Task: estimate the GGA-PBEsol result for ZnCu3Au4 (C2/m, No. 12).
Answer: a-axis lattice constant 5.626 angstrom, unit-cell parameter b 5.636 angstrom and cell parameter along the c axis 7.819 angstrom

Q: What does r²SCAN give for N_P (site 1 of 8) in Al3In5P8 (Cm, No. 8) (substituted fraction x = 1/16)?
A: The a-axis lattice constant is 27.24 angstrom, the unit-cell parameter b is 4.007 angstrom, the cell parameter along the c axis is 6.955 angstrom, the avg. dopant–NN distance (4 neighbors) is 2.231 angstrom and the lattice volume change on a per-atom basis is -2.917 %.

Q: What does GGA-PBEsol give for Fe_Cu in CuCo2Ru (P4/mmm, No. 123) (substituted fraction x = 1/8) (remark: doubtful)?
A: The a-axis lattice constant is 3.606 angstrom, the cell parameter along the c axis is 3.540 angstrom, the avg. dopant–NN distance (12 neighbors) is 2.515 angstrom and the lattice volume change on a per-atom basis is -0.716 %.

Q: What does r2SCAN+D3(BJ) give for I_S (site 1 of 3) in TiS3 (P2_1/m, No. 11) (with 16.7% iodine)?
A: The a-axis lattice constant is 5.490 angstrom, the unit-cell parameter b is 3.439 angstrom, the cell parameter along the c axis is 9.093 angstrom, the mean distance between the dopant and the closest atom is 2.732 angstrom and the lattice volume change on a per-atom basis is 14.83 %.

Q: What does r²SCAN give for Al4GaInSb6 (P1, No. 1)?
A: The a-axis lattice constant is 4.405 angstrom, the unit-cell parameter b is 7.644 angstrom and the cell parameter along the c axis is 11.64 angstrom.

Q: What does r²SCAN give for Cd_Zn in ZnMg2As2 (P3m1, No. 156) (substituted fraction x = 1/6)?
A: The a-axis lattice constant is 4.162 angstrom, the cell parameter along the c axis is 6.749 angstrom, the avg. dopant–NN distance (7 neighbors) is 2.875 angstrom and the lattice volume change on a per-atom basis is 1.485 %.

Q: What does r²SCAN give for In substituting for Sn (site 3 of 3) in BaSn3S4 (Pm) (1 in 12)?
A: The a-axis lattice constant is 4.575 angstrom, the unit-cell parameter b is 4.067 angstrom, the cell parameter along the c axis is 11.59 angstrom, the avg. dopant–NN distance (3 neighbors) is 2.614 angstrom and the lattice volume change on a per-atom basis is -0.409 %.

Q: What does r²SCAN give for Cd_Ge in quartz-type GeO2 (with 16.7% cadmium)?
A: The a-axis lattice constant is 4.952 angstrom, the cell parameter along the c axis is 6.197 angstrom, the avg. dopant–NN distance (4 neighbors) is 2.173 angstrom and the lattice volume change on a per-atom basis is 6.802 %.